Relaxed structures from a DFT study of one impact of a neutral 15 eV Ar atom on initially bare W(110), after adding 14.2 O per nm²; incident along the normal, on a line that passes 1.43 Å from O 1.2 Å above the top and 1.75 Å from O 1.2 Å above the top

They can include metastable forms, forms that only their symmetry keeps from distorting, and reference structures, such as a clean host or a free molecule. Many lattices were held, and may come from another functional. Learned potentials proposed many of the starting structures, and made any amorphous part.

A slab (26 O and 130 W atoms), relaxed in r2SCAN with the first 26 atoms held:
156
Lattice="8.5786 -10.7839 0 13.821 4.044 0 0 0 24.1" pbc="T T F"
W 10.008 -10.11 2
W 7.625 -8.762 2
W 12.868 -8.762 2
W 10.485 -7.414 2
W 15.727 -7.414 2
W 8.102 -6.066 2
W 13.344 -6.066 2
W 18.587 -6.066 2
W 5.719 -4.718 2
W 10.961 -4.718 2
W 16.204 -4.718 2
W 3.336 -3.37 2
W 8.579 -3.37 2
W 13.821 -3.37 2
W 19.063 -3.37 2
W 6.196 -2.022 2
W 11.438 -2.022 2
W 16.681 -2.022 2
W 3.813 -0.674 2
W 9.055 -0.674 2
W 14.298 -0.674 2
W 6.672 0.674 2
W 11.915 0.674 2
W 9.532 2.022 2
W 14.774 2.022 2
W 12.391 3.37 2
W 11.433 -9.443 4.153
W 9.05 -8.095 4.153
W 14.293 -8.095 4.153
W 6.667 -6.747 4.153
W 11.91 -6.747 4.153
W 17.153 -6.747 4.153
W 9.527 -5.399 4.153
W 14.769 -5.399 4.153
W 20.012 -5.399 4.153
W 7.144 -4.051 4.153
W 12.386 -4.051 4.153
W 17.629 -4.051 4.153
W 4.761 -2.703 4.153
W 10.003 -2.703 4.153
W 15.246 -2.703 4.153
W 2.378 -1.355 4.153
W 7.621 -1.355 4.153
W 12.863 -1.355 4.153
W 18.105 -1.355 4.153
W 5.238 -0.007 4.153
W 10.48 -0.007 4.153
W 15.723 -0.007 4.153
W 8.097 1.341 4.153
W 13.339 1.341 4.153
W 10.957 2.689 4.153
W 13.816 4.037 4.153
W 10.006 -10.123 6.389
W 7.623 -8.775 6.389
W 12.866 -8.775 6.389
W 10.483 -7.427 6.389
W 15.725 -7.427 6.389
W 8.1 -6.079 6.389
W 13.342 -6.079 6.389
W 18.585 -6.079 6.389
W 5.717 -4.731 6.389
W 10.96 -4.731 6.389
W 16.202 -4.731 6.389
W 3.334 -3.383 6.389
W 8.577 -3.383 6.389
W 13.819 -3.383 6.389
W 19.061 -3.383 6.389
W 6.194 -2.035 6.389
W 11.436 -2.035 6.389
W 16.678 -2.035 6.389
W 3.811 -0.687 6.389
W 9.053 -0.687 6.389
W 14.295 -0.687 6.389
W 6.67 0.661 6.389
W 11.913 0.661 6.389
W 9.53 2.009 6.389
W 14.772 2.009 6.389
W 12.389 3.357 6.389
W 11.449 -9.473 8.644
W 9.066 -8.125 8.645
W 14.308 -8.125 8.644
W 6.683 -6.777 8.645
W 11.926 -6.777 8.644
W 17.168 -6.777 8.644
W 9.543 -5.429 8.644
W 14.785 -5.429 8.644
W 20.027 -5.429 8.645
W 7.16 -4.081 8.644
W 12.402 -4.081 8.644
W 17.644 -4.081 8.645
W 4.777 -2.733 8.644
W 10.019 -2.733 8.644
W 15.261 -2.733 8.644
W 2.394 -1.385 8.645
W 7.636 -1.385 8.644
W 12.878 -1.385 8.645
W 18.121 -1.385 8.644
W 5.253 -0.037 8.644
W 10.496 -0.037 8.644
W 15.738 -0.037 8.645
W 8.113 1.311 8.644
W 13.355 1.311 8.645
W 10.972 2.659 8.644
W 13.832 4.007 8.645
W 10.068 -10.21 10.879
W 7.685 -8.861 10.88
W 12.928 -8.861 10.879
W 10.544 -7.514 10.879
W 15.787 -7.513 10.879
W 8.162 -6.165 10.88
W 13.404 -6.165 10.88
W 18.647 -6.165 10.88
W 5.779 -4.818 10.879
W 11.022 -4.817 10.879
W 16.264 -4.817 10.88
W 3.396 -3.469 10.88
W 8.638 -3.469 10.879
W 13.881 -3.469 10.879
W 19.123 -3.469 10.88
W 6.255 -2.122 10.879
W 11.498 -2.121 10.879
W 16.74 -2.121 10.88
W 3.873 -0.773 10.88
W 9.114 -0.773 10.879
W 14.357 -0.773 10.88
W 6.732 0.575 10.879
W 11.974 0.575 10.88
W 9.592 1.923 10.879
W 14.834 1.923 10.88
W 12.451 3.271 10.88
O 8.359 -10.31 12.073
O 11.219 -8.962 12.072
O 8.836 -7.614 12.073
O 14.08 -7.613 12.072
O 19.32 -7.614 12.073
O 6.454 -6.265 12.073
O 11.695 -6.266 12.073
O 16.938 -6.264 12.073
O 4.07 -4.918 12.073
O 9.313 -4.916 12.073
O 14.554 -4.918 12.072
O 19.798 -4.917 12.073
O 6.929 -3.57 12.072
O 12.173 -3.569 12.073
O 17.415 -3.569 12.073
O 4.547 -2.222 12.073
O 9.79 -2.221 12.072
O 15.031 -2.222 12.073
O 2.165 -0.873 12.073
O 7.405 -0.874 12.073
O 12.649 -0.872 12.073
O 5.024 0.476 12.073
O 10.265 0.474 12.072
O 15.509 0.475 12.073
O 7.884 1.823 12.073
O 13.126 1.823 12.073
